DFT results

* wurtzite AlN in P63mc, Y on Al's site next to Y on Al's site, charge -1, spin 1/2, about Cs symmetry, nucleus: N with 3 Al at 1.82 to 1.86 Å and 1 Y at 2.17 Å, 2.17 Å from the atom with the most spin, mean of 2 alike: DD-PBE0 on HSE06 geometries isotropic ¹⁴N hyperfine coupling a 13.4 MHz, axial ¹⁴N hyperfine coupling b (A∥ = a + 2b) 1.00 MHz, quadrupole coupling eQVzz/h of ¹⁴N -1.32 MHz, net spin on the atom (in its Voronoi cell) 0.035 electrons
* hexagonal BN, (C_N + C_B) complex, at the measured lattice, charge +1, spin 1/2, about C2v symmetry, nucleus: N with 3 B at 1.43 to 1.46 Å, 4.28 Å from the atom with the most spin: HSE06 isotropic ¹⁴N hyperfine coupling a 1.19 MHz, axial ¹⁴N hyperfine coupling b (A∥ = a + 2b) 1.38 MHz, quadrupole coupling eQVzz/h of ¹⁴N 0.21 MHz, field-gradient asymmetry η 0.28, net spin on the atom (in its Voronoi cell) 0.026 electrons, net s spin on the atom (in its PAW sphere) 0.001 electrons